DFT (r2SCAN) run on RaAmF5 (C2/c) finished: net spin moment = 0.0 μB per atom
r2SCAN+rVV10 run on Rb3Np2ZrS6 (C2/m) finished: net spin moment = 0.0 μB per atom
DFT (r2SCAN) run on CrNi12Ge3 (P4/mmm) finished: net spin moment = 0.1 μB per atom
DFT (r2SCAN) run on NiMo3S4 (P-1) finished: net spin moment = 0.0 μB per atom
DFT (r2SCAN) run on SrCo2Zn9 (I41/amd) finished: net spin moment = 0.0 μB per atom
r2SCAN+U run on Ac2FeCrO6 (P4/mmm) finished: net spin moment = 0.0 μB per atom
DFT (r2SCAN) run on La3IrSi3 (C2/m) finished: net spin moment = 0.0 μB per atom
r2SCAN+rVV10 run on CsNp2Se6 (C2/m) finished: net spin moment = 0.8 μB per atom